First-principles data

According to r²SCAN, TiCu$_{2}$Zn$_{3}$ in #164 has a calculated band gap of 0.0 eV.